We ran GGA-PBEsol on Ge1 O6 Pb1 S1 (P312, No. 149) and found that its elastic Debye temperature is 452.4 K.
When ordered Sn0.5Ge0.1875Si0.3125 (Pm, No. 6) is calculated with PET-OMAD-S (machine-learned potential), the elastic Debye temperature is 240.9 K.
When S1 Se1 Sn6 Te4 (Cm, No. 8) is calculated with r²SCAN (remark: doubtful: it relaxed to a cell whose proportions differ from the given one's by over 8%), the elastic Debye temperature is 89.51 K.
We ran r²SCAN on Ga1 Ge2 Ni8 (Immm, No. 71) and found that its elastic Debye temperature is 421.0 K.
We ran GGA-PBEsol on Al2SnS (I-42d) and found that its elastic Debye temperature is 306.6 K.
When Ge1 Mg2 Te4 (I-42m, No. 121) is calculated with r²SCAN, the elastic Debye temperature is 157.0 K.
When Co1 Cu1 Ni1 Ti1 (Pmmm, No. 47) is calculated with HSEsol, the elastic Debye temperature is 508.5 K.
We ran HSE06 on In1 Li7 (P-1, No. 2) and found that its elastic Debye temperature is 282.5 K.
We ran GGA-PBEsol on Rb2CaF2I2 (I4/mmm) and found that its elastic Debye temperature is 190.3 K.
We ran GGA-PBEsol on Ir1 Mo3 Rh4 (Cmm2, No. 35) and found that its elastic Debye temperature is 448.0 K.
We ran HSE06 on Ga4 In3 N7 (R3m, No. 160) and found that its elastic Debye temperature is 493.9 K.
When Ba1 Fe1 O6 Te1 (P312, No. 149) is calculated with r²SCAN, the elastic Debye temperature is 401.2 K.
We ran r²SCAN on Ag3 Cd2 O6 P1 (C2/m, No. 12) and found that its elastic Debye temperature is 305.4 K.
When Sr4AuAg3 (Pmm2) (on the lattice of Sr4AuZn3) is calculated with r²SCAN, the elastic Debye temperature is 173.5 K.
We ran GGA-PBEsol on ZnAl2SnN4 (I-42m) and found that its elastic Debye temperature is 604.3 K.
We ran GGA-PBEsol on Al1 F6 In2 (C2/m, No. 12) and found that its elastic Debye temperature is 321.3 K.